Computed values

CH2CF2 adsorbate on Rh(100) by r2SCAN+rVV10//rev-vdW-DF2 (remark: the same calculation in rev-vdW-DF2 missed its lab check on binding energies) => G_ads (harmonic), 10 Pa, 200 °C -0.45 eV, G_ads (harmonic), 10 Pa, 300 °C -0.19 eV, G_ads (harmonic), 10 Pa, 400 °C 0.06 eV